| compound | case | theory | remark | Ga 1s binding energy shift in the initial-state approximation, relative to the Ga mean in the pristine film [eV] | initial-state chemical shift of the Ga 1s XPS binding energy from the same atom's defect-free value [eV] |
|---|---|---|---|---|---|
| low-density a-InGaZnO4 model with ρ = 5.24 g·cm⁻³ | Ga atom (with a share of the trapped electrons; neighbours O at 1.89, 1.97 and 2.03 Å; nearest metal Zn at 2.46 Å; 2.71 Å from the defect) at interstitial H (charge -1; as a hydroxyl; nearest metals In at 2.6 Å, In at 2.6 Å, Ga at 2.7 Å, Ga at 2.8 Å and In at 2.8 Å) | r2SCAN meta-GGA | not checked against measurements; a learned potential made the glass; metals trap two of the electrons, and in HSE06 such forms are almost never as stable as charge +1; without the cell's charged background, about 0.2 eV higher per unit of positive charge; with the core hole its sign may differ | 0.10 | -0.44 |